Calculated properties

dication [CeCl(H2O)7]²⁺ in water, dodecahedral, doublet / B3LYP-D4/C-PCM with no outer waters / r(O–H) for the most positive H 0.971 Å / zero-point energy correction 434.4 kJ mol⁻¹ / co-ordination number of the cerium centre 8
[Co(NH3)2(OH)(H2O)3]+ in aqueous media, oct., spin mult. 4 / B3LYP-D4/C-PCM with no outer waters / r(O–H) for the most positive H 0.970 Å / zero-point energy correction 420.2 kJ mol⁻¹ / co-ordination number of the cobalt centre 6
dication [Hg(NH3)3(H2O)2]²⁺ in water, trigonal-bipyramidal geometry, singlet state / B3LYP-D4/C-PCM with no outer waters / r(O–H) for the most positive H 0.970 Å / zero-point energy correction 418.9 kJ mol⁻¹ / co-ordination number of the mercury centre 5
aqueous [MnCl2(OH)(H2O)]⁻, tetrahedral, sextet / B3LYP-D4/C-PCM with no outer waters / r(O–H) for the most positive H 0.972 Å / zero-point energy correction 97.1 kJ mol⁻¹ / co-ordination number of the manganese centre 4
[In(NH3)(H2O)5]³⁺ complex in water, six-coordinate octahedral, total spin 0 / B3LYP-D4/C-PCM with no outer waters / r(O–H) for the most positive H 0.974 Å / zero-point energy correction 425.0 kJ mol⁻¹ / co-ordination number of the indium centre 6
dication [Au(NH3)2(OH)(H2O)]²⁺ in water, SP-4 geometry, singlet spin state / B3LYP-D4/C-PCM with no outer waters / r(O–H) for the most positive H 0.977 Å / zero-point energy correction 309.9 kJ mol⁻¹ / co-ordination number of the gold centre 4
aqueous [Sn(C6H4O2)(OH)2(H2O)2], octahedral, singlet, ligand bound by 2 phenolic O; ligand, in any protonation state: catecholate / B3LYP-D4/C-PCM with no outer waters / r(O–H) for the most positive H 0.974 Å / zero-point energy correction 425.5 kJ mol⁻¹ / co-ordination number of the tin centre 6
aqueous [Cr(HO2)2(H2O)4]⁺, octahedral, quartet, ligand bound by 2 O, protonated at O ×2; ligand, in any protonation state: peroxide / B3LYP-D4/C-PCM with no outer waters / r(O–H) for the most positive H 0.973 Å / zero-point energy correction 354.1 kJ mol⁻¹ / co-ordination number of the chromium centre 6
monoanion [FeF4(H2O)2]⁻ in water solution, octahedral, S = 5/2 / B3LYP-D4/C-PCM with no outer waters / r(O–H) for the most positive H 0.971 Å / zero-point energy correction 144.5 kJ mol⁻¹ / co-ordination number of the iron centre 6
[V(OH)2(H2O)4]+ in aqueous media, octahedral, S = 1 / B3LYP-D4/C-PCM with no outer waters / r(O–H) for the most positive H 0.971 Å / zero-point energy correction 327.9 kJ mol⁻¹ / co-ordination number of the vanadium centre 6
[TiCl(H2O)5]³⁺ complex in water, six-coordinate octahedral, total spin 0 / B3LYP-D4/C-PCM with no outer waters / r(O–H) for the most positive H 0.977 Å / zero-point energy correction 329.8 kJ mol⁻¹ / co-ordination number of the titanium centre 6
[Ni(C9H6NO)(H2O)4]+ in aqueous media, octahedral, triplet, ligand bound by 1 phenolic O and 1 ring N; ligand, in any protonation state: 8-hydroxyquinolinate / B3LYP-D4/C-PCM with no outer waters / r(O–H) for the most positive H 0.971 Å / zero-point energy correction 599.9 kJ mol⁻¹ / co-ordination number of the nickel centre 6